DFT results

With r2SCAN+rVV10 shifted to the HSE06 gap, we obtain for C7H3Cl2N (C2/m) an energy at which direct absorption first reaches 1 per micrometre of 4.27 eV, a theoretical offset of the absorption onset above the band gap of 0.15 eV, an energy at which direct absorption first reaches 10 per micrometre of 4.35 eV, a coefficient of direct absorption for 589 nm light of 0.00 per μm and a theoretical maximum power conversion efficiency of a 0.5 μm thick solar cell from direct absorption of 0.0 %.
With r2SCAN+rVV10 shifted to the HSE06 gap, we obtain for AcNaSe2 (R-3m, No. 166) an energy at which direct absorption first reaches 1 per micrometre of 3.55 eV, a theoretical offset of the absorption onset above the band gap of 0.49 eV, an energy at which direct absorption first reaches 10 per micrometre of 3.68 eV, a coefficient of direct absorption for 589 nm light of 0.00 per μm and a theoretical maximum power conversion efficiency of a 0.5 μm thick solar cell from direct absorption of 0.9 %.
Calculations on Ba4SeS3 (Cmmm, No. 65) with r2SCAN+rVV10 shifted to the HSE06 gap yield an energy at which direct absorption first reaches 1 per micrometre of 3.14 eV, a theoretical offset of the absorption onset above the band gap of 0.15 eV, an energy at which direct absorption first reaches 10 per micrometre of 3.42 eV, a coefficient of direct absorption for 589 nm light of 0.00 per μm and a theoretical maximum power conversion efficiency of a 0.5 μm thick solar cell from direct absorption of 3.2 %.
Calculations on (NH4)2TiF6 (P-3m1) with r2SCAN+rVV10 shifted to the HSE06 gap yield an energy at which direct absorption first reaches 1 per micrometre of 7.24 eV, a theoretical offset of the absorption onset above the band gap of 0.05 eV, an energy at which direct absorption first reaches 10 per micrometre of 7.30 eV, a coefficient of direct absorption for 589 nm light of 0.00 per μm and a theoretical maximum power conversion efficiency of a 0.5 μm thick solar cell from direct absorption of 0.0 %.
With r2SCAN+rVV10 shifted to the HSE06 gap, we obtain for GdLaCs2S4 (P-3m1, No. 164) an energy at which direct absorption first reaches 1 per micrometre of 3.51 eV, a theoretical offset of the absorption onset above the band gap of 0.32 eV, an energy at which direct absorption first reaches 10 per micrometre of 3.71 eV, a coefficient of direct absorption for 589 nm light of 0.00 per μm and a theoretical maximum power conversion efficiency of a 0.5 μm thick solar cell from direct absorption of 1.3 %.
Calculations on TlRbCs2I4 (P2/m, No. 10) with r2SCAN shifted to the HSE06 gap with spin–orbit coupling yield an energy at which direct absorption first reaches 1 per micrometre of 3.89 eV, a theoretical offset of the absorption onset above the band gap of 0.06 eV, an energy at which direct absorption first reaches 10 per micrometre of 4.11 eV, a coefficient of direct absorption for 589 nm light of 0.00 per μm and a theoretical maximum power conversion efficiency of a 0.5 μm thick solar cell from direct absorption of 0.1 %.
With r2SCAN+U+rVV10 shifted to the HSE06 gap, we obtain for RhCrCl6 (C2, No. 5) an energy at which direct absorption first reaches 1 per micrometre of 3.46 eV, a theoretical offset of the absorption onset above the band gap of 0.13 eV, an energy at which direct absorption first reaches 10 per micrometre of 3.62 eV, a coefficient of direct absorption for 589 nm light of 0.00 per μm and a theoretical maximum power conversion efficiency of a 0.5 μm thick solar cell from direct absorption of 1.4 %.
Calculations on YCaNaCl6 (P-31c, No. 163) with r2SCAN+rVV10 shifted to the HSE06 gap yield an energy at which direct absorption first reaches 1 per micrometre of 6.54 eV, a theoretical offset of the absorption onset above the band gap of 0.26 eV, an energy at which direct absorption first reaches 10 per micrometre of 6.68 eV, a coefficient of direct absorption for 589 nm light of 0.00 per μm and a theoretical maximum power conversion efficiency of a 0.5 μm thick solar cell from direct absorption of 0.0 %.
With r2SCAN shifted to the HSE06 gap with spin–orbit coupling, we obtain for Ti6ScBi7O24 (P1, No. 1) an energy at which direct absorption first reaches 1 per micrometre of 3.98 eV, a theoretical offset of the absorption onset above the band gap of 0.49 eV, an energy at which direct absorption first reaches 10 per micrometre of 4.31 eV, a coefficient of direct absorption for 589 nm light of 0.00 per μm and a theoretical maximum power conversion efficiency of a 0.5 μm thick solar cell from direct absorption of 0.1 %.
With r2SCAN shifted to the HSE06 gap, we obtain for magnesium hydroxide fluoride (Mg(OH)F) (P212121, No. 19) an energy at which direct absorption first reaches 1 per micrometre of 7.77 eV, a theoretical offset of the absorption onset above the band gap of 0.08 eV, an energy at which direct absorption first reaches 10 per micrometre of 8.61 eV, a coefficient of direct absorption for 589 nm light of 0.00 per μm and a theoretical maximum power conversion efficiency of a 0.5 μm thick solar cell from direct absorption of 0.0 %.
With r2SCAN shifted to the HSE06 gap, we obtain for RbAuF6 (R-3m) an energy at which direct absorption first reaches 1 per micrometre of 4.71 eV, a theoretical offset of the absorption onset above the band gap of 0.23 eV, an energy at which direct absorption first reaches 10 per micrometre of 5.86 eV, a coefficient of direct absorption for 589 nm light of 0.00 per μm and a theoretical maximum power conversion efficiency of a 0.5 μm thick solar cell from direct absorption of 0.0 %.
With r2SCAN shifted to the HSE06 gap, we obtain for Ag2Nb4O19Se4 (P-1, No. 2) an energy at which direct absorption first reaches 1 per micrometre of 3.27 eV, a theoretical offset of the absorption onset above the band gap of 0.18 eV, an energy at which direct absorption first reaches 10 per micrometre of 4.77 eV, a coefficient of direct absorption for 589 nm light of 0.00 per μm and a theoretical maximum power conversion efficiency of a 0.5 μm thick solar cell from direct absorption of 2.0 %.
With r2SCAN+rVV10 shifted to the HSE06 gap, we obtain for Tilden's reagent (NOCl) (P21/c, No. 14) an energy at which direct absorption first reaches 1 per micrometre of 2.79 eV, a theoretical offset of the absorption onset above the band gap of 0.04 eV, an energy at which direct absorption first reaches 10 per micrometre of 3.27 eV, a coefficient of direct absorption for 589 nm light of 0.00 per μm and a theoretical maximum power conversion efficiency of a 0.5 μm thick solar cell from direct absorption of 6.9 %.
With r2SCAN+rVV10 shifted to the HSE06 gap, we obtain for C6H12Br2N4NiO2 (P21/c, No. 14) an energy at which direct absorption first reaches 1 per micrometre of 4.54 eV, a theoretical offset of the absorption onset above the band gap of 0.00 eV, an energy at which direct absorption first reaches 10 per micrometre of 6.01 eV, a coefficient of direct absorption for 589 nm light of 0.00 per μm and a theoretical maximum power conversion efficiency of a 0.5 μm thick solar cell from direct absorption of 0.0 %.
Calculations on Ni(NH3)2Cl2 (C2/m) with r2SCAN+U+rVV10 shifted to the HSE06 gap yield an energy at which direct absorption first reaches 1 per micrometre of 4.40 eV, a theoretical offset of the absorption onset above the band gap of 0.02 eV, an energy at which direct absorption first reaches 10 per micrometre of 5.08 eV, a coefficient of direct absorption for 589 nm light of 0.00 per μm and a theoretical maximum power conversion efficiency of a 0.5 μm thick solar cell from direct absorption of 0.0 %.
With r2SCAN+rVV10 shifted to the HSE06 gap, we obtain for C11H13N3O9Zn (P-1, No. 2) an energy at which direct absorption first reaches 1 per micrometre of 4.74 eV, a theoretical offset of the absorption onset above the band gap of 0.11 eV, an energy at which direct absorption first reaches 10 per micrometre of 4.96 eV, a coefficient of direct absorption for 589 nm light of 0.00 per μm and a theoretical maximum power conversion efficiency of a 0.5 μm thick solar cell from direct absorption of 0.0 %.
Calculations on cotunnite (plumbous chloride) (Pnma, No. 62) with r2SCAN shifted to the HSE06 gap with spin–orbit coupling yield an energy at which direct absorption first reaches 1 per micrometre of 4.24 eV, a theoretical offset of the absorption onset above the band gap of 0.15 eV, an energy at which direct absorption first reaches 10 per micrometre of 4.36 eV, a coefficient of direct absorption for 589 nm light of 0.00 per μm and a theoretical maximum power conversion efficiency of a 0.5 μm thick solar cell from direct absorption of 0.0 %.
With r2SCAN+rVV10 shifted to the HSE06 gap, we obtain for Tb2PmK3Se6 (C2/m, No. 12) (remark: 4f levels left out) an energy at which direct absorption first reaches 1 per micrometre of 3.39 eV, a theoretical offset of the absorption onset above the band gap of 0.73 eV, an energy at which direct absorption first reaches 10 per micrometre of 3.51 eV, a coefficient of direct absorption for 589 nm light of 0.00 per μm and a theoretical maximum power conversion efficiency of a 0.5 μm thick solar cell from direct absorption of 1.4 %.
With r2SCAN shifted to the HSE06 gap, we obtain for SnNa4O3 (Cc, No. 9) an energy at which direct absorption first reaches 1 per micrometre of 3.12 eV, a theoretical offset of the absorption onset above the band gap of 0.50 eV, an energy at which direct absorption first reaches 10 per micrometre of 3.17 eV, a coefficient of direct absorption for 589 nm light of 0.00 per μm and a theoretical maximum power conversion efficiency of a 0.5 μm thick solar cell from direct absorption of 4.2 %.
Calculations on NASICON-type silver zirconium phosphate with r2SCAN shifted to the HSE06 gap yield an energy at which direct absorption first reaches 1 per micrometre of 5.94 eV, a theoretical offset of the absorption onset above the band gap of 0.13 eV, an energy at which direct absorption first reaches 10 per micrometre of 6.67 eV, a coefficient of direct absorption for 589 nm light of 0.00 per μm and a theoretical maximum power conversion efficiency of a 0.5 μm thick solar cell from direct absorption of 0.0 %.
Calculations on BiTm2Na3Te6 (C2/m, No. 12) with r2SCAN+rVV10 shifted to the HSE06 gap (remark: 4f levels left out) yield an energy at which direct absorption first reaches 1 per micrometre of 2.81 eV, a theoretical offset of the absorption onset above the band gap of 0.21 eV, an energy at which direct absorption first reaches 10 per micrometre of 2.93 eV, a coefficient of direct absorption for 589 nm light of 0.00 per μm and a theoretical maximum power conversion efficiency of a 0.5 μm thick solar cell from direct absorption of 6.4 %.
With r2SCAN+U shifted to the HSE06 gap, we obtain for orthorhombic lithium manganese dioxide an energy at which direct absorption first reaches 1 per micrometre of 3.60 eV, a theoretical offset of the absorption onset above the band gap of 0.29 eV, an energy at which direct absorption first reaches 10 per micrometre of 4.99 eV, a coefficient of direct absorption for 589 nm light of 0.00 per μm and a theoretical maximum power conversion efficiency of a 0.5 μm thick solar cell from direct absorption of 0.9 %.
With r2SCAN shifted to the HSE06 gap, we obtain for BaTa2F12 (P1) an energy at which direct absorption first reaches 1 per micrometre of 8.04 eV, a theoretical offset of the absorption onset above the band gap of 0.08 eV, an energy at which direct absorption first reaches 10 per micrometre of 8.49 eV, a coefficient of direct absorption for 589 nm light of 0.00 per μm and a theoretical maximum power conversion efficiency of a 0.5 μm thick solar cell from direct absorption of 0.0 %.
With r2SCAN shifted to the HSE06 gap, we obtain for CsInH2P2O8 (P21/c, No. 14) an energy at which direct absorption first reaches 1 per micrometre of 6.95 eV, a theoretical offset of the absorption onset above the band gap of 0.79 eV, an energy at which direct absorption first reaches 10 per micrometre of 7.60 eV, a coefficient of direct absorption for 589 nm light of 0.00 per μm and a theoretical maximum power conversion efficiency of a 0.5 μm thick solar cell from direct absorption of 0.0 %.
Calculations on LaAgK2Br6 (P21/c, No. 14) with r2SCAN+rVV10 shifted to the HSE06 gap yield an energy at which direct absorption first reaches 1 per micrometre of 4.75 eV, a theoretical offset of the absorption onset above the band gap of 0.26 eV, an energy at which direct absorption first reaches 10 per micrometre of 4.92 eV, a coefficient of direct absorption for 589 nm light of 0.00 per μm and a theoretical maximum power conversion efficiency of a 0.5 μm thick solar cell from direct absorption of 0.0 %.
Calculations on C11H14O3S2 (P21, No. 4) with r2SCAN+rVV10 shifted to the HSE06 gap yield an energy at which direct absorption first reaches 1 per micrometre of 4.32 eV, a theoretical offset of the absorption onset above the band gap of 0.08 eV, an energy at which direct absorption first reaches 10 per micrometre of 4.43 eV, a coefficient of direct absorption for 589 nm light of 0.00 per μm and a theoretical maximum power conversion efficiency of a 0.5 μm thick solar cell from direct absorption of 0.0 %.
With r2SCAN shifted to the HSE06 gap, we obtain for K4As2O7 (C2/c, No. 15) an energy at which direct absorption first reaches 1 per micrometre of 6.16 eV, a theoretical offset of the absorption onset above the band gap of 0.68 eV, an energy at which direct absorption first reaches 10 per micrometre of 6.63 eV, a coefficient of direct absorption for 589 nm light of 0.00 per μm and a theoretical maximum power conversion efficiency of a 0.5 μm thick solar cell from direct absorption of 0.0 %.
Calculations on C7H13N3O3 (P-1, No. 2) with r2SCAN+rVV10 shifted to the HSE06 gap yield an energy at which direct absorption first reaches 1 per micrometre of 6.32 eV, a theoretical offset of the absorption onset above the band gap of 0.03 eV, an energy at which direct absorption first reaches 10 per micrometre of 6.36 eV, a coefficient of direct absorption for 589 nm light of 0.00 per μm and a theoretical maximum power conversion efficiency of a 0.5 μm thick solar cell from direct absorption of 0.0 %.
Calculations on rubidium hexafluorophosphate (RbPF6) (R-3m, No. 166) with r2SCAN shifted to the HSE06 gap yield an energy at which direct absorption first reaches 1 per micrometre of 10.92 eV, a theoretical offset of the absorption onset above the band gap of 0.96 eV, an energy at which direct absorption first reaches 10 per micrometre of 11.31 eV, a coefficient of direct absorption for 589 nm light of 0.00 per μm and a theoretical maximum power conversion efficiency of a 0.5 μm thick solar cell from direct absorption of 0.0 %.
Calculations on Li4P2O8·4H2O (P21/c, No. 14) with r2SCAN shifted to the HSE06 gap yield an energy at which direct absorption first reaches 1 per micrometre of 6.82 eV, a theoretical offset of the absorption onset above the band gap of 0.49 eV, an energy at which direct absorption first reaches 10 per micrometre of 7.43 eV, a coefficient of direct absorption for 589 nm light of 0.00 per μm and a theoretical maximum power conversion efficiency of a 0.5 μm thick solar cell from direct absorption of 0.0 %.
With r2SCAN+U shifted to the HSE06 gap, we obtain for Cd5V3O25P6 (C2/c, No. 15) an energy at which direct absorption first reaches 1 per micrometre of 3.26 eV, a theoretical offset of the absorption onset above the band gap of 0.01 eV, an energy at which direct absorption first reaches 10 per micrometre of 5.16 eV, a coefficient of direct absorption for 589 nm light of 0.00 per μm and a theoretical maximum power conversion efficiency of a 0.5 μm thick solar cell from direct absorption of 0.7 %.
Calculations on LiVCl3 (C2/m) with r2SCAN+U shifted to the HSE06 gap yield an energy at which direct absorption first reaches 1 per micrometre of 4.54 eV, a theoretical offset of the absorption onset above the band gap of 0.11 eV, an energy at which direct absorption first reaches 10 per micrometre of 5.70 eV, a coefficient of direct absorption for 589 nm light of 0.00 per μm and a theoretical maximum power conversion efficiency of a 0.5 μm thick solar cell from direct absorption of 0.0 %.